Computed values

## InScAlN$_{3}$ (space group C2/m)
PBEsol results
computed energy gap: 1.9 eV

## cadmium sulphide (space group R3m)
r2SCAN results
computed energy gap: 1.6 eV
experiment: CdS (wurtzite, zincblende): band gap = 2.42 eV (300 K, direct)

## manganese (space group R$\bar{3}$m), +1% isotropic strain within the (0001) plane
r2SCAN results
computed energy gap: 0.0 eV
experiment: unstrained Mn (β, P4132): band gap = 0 eV (metallic, no gap)

## AlB2-type NbB2 (space group P6/mmm)
optPBE-vdW results
computed energy gap: 0.0 eV
experiment: band gap = 0 eV (AlB2 type, a metal, no gap)